DFT results

crystal & space group & method & result \\
\hline
thallium magnesium manganese chloride (Tl$_3$Mg$_2$MnCl$_9$) & P$\bar{3}$m1 & r2SCAN+U+rVV10 & mean atoms-in-molecules (AIM) basin volume for Tl 30.4 Å^3; mean atoms-in-molecules (AIM) basin volume for Mg 5.3 Å^3; mean atoms-in-molecules (AIM) basin volume for Mn 10.7 Å^3; mean atoms-in-molecules (AIM) basin volume for Cl 28.1 Å^3 \\
intermetallic Ag$_2$Ga$_5$Al$_5$ & C2/m & DFT (r2SCAN) & mean atoms-in-molecules (AIM) basin volume for Ag 21.1 Å^3; mean atoms-in-molecules (AIM) basin volume for Ga 19.6 Å^3; mean atoms-in-molecules (AIM) basin volume for Al 13.7 Å^3 \\
SnSbO$_4$ & I4$_1$md & DFT (r2SCAN) & mean atoms-in-molecules (AIM) basin volume for Sn 10.6 Å^3; mean atoms-in-molecules (AIM) basin volume for Sb 11.8 Å^3; mean atoms-in-molecules (AIM) basin volume for O 13.7 Å^3 \\
thallium strontium iodide (TlSr$_5$I$_5$) & C2/m & r2SCAN+rVV10 & mean atoms-in-molecules (AIM) basin volume for Tl 67.1 Å^3; mean atoms-in-molecules (AIM) basin volume for Sr 22.5 Å^3; mean atoms-in-molecules (AIM) basin volume for I 56.2 Å^3 \\
intermetallic Ba$_6$Pd$_2$Pt & Pnnm & DFT (r2SCAN) & mean atoms-in-molecules (AIM) basin volume for Ba 44.0 Å^3; mean atoms-in-molecules (AIM) basin volume for Pd 47.1 Å^3; mean atoms-in-molecules (AIM) basin volume for Pt 45.7 Å^3 \\
AgZnAl14 & Amm2 & DFT (r2SCAN) & mean atoms-in-molecules (AIM) basin volume for Ag 21.2 Å^3; mean atoms-in-molecules (AIM) basin volume for Zn 16.8 Å^3; mean atoms-in-molecules (AIM) basin volume for Al 15.6 Å^3 \\
C$_{15}$H$_{18}$BrNO$_4$S & P2$_1$ & r2SCAN+rVV10 & mean atoms-in-molecules (AIM) basin volume for C 8.8 Å^3; mean atoms-in-molecules (AIM) basin volume for H 6.5 Å^3; mean atoms-in-molecules (AIM) basin volume for O 16.4 Å^3; mean atoms-in-molecules (AIM) basin volume for N 10.1 Å^3; mean atoms-in-molecules (AIM) basin volume for S 26.9 Å^3; mean atoms-in-molecules (AIM) basin volume for Br 33.1 Å^3 \\
C$_{11}$H$_4$O$_3$S$_2$ & P2$_1$ & r2SCAN+rVV10 & mean atoms-in-molecules (AIM) basin volume for C 9.4 Å^3; mean atoms-in-molecules (AIM) basin volume for H 6.2 Å^3; mean atoms-in-molecules (AIM) basin volume for O 17.8 Å^3; mean atoms-in-molecules (AIM) basin volume for S 22.3 Å^3 \\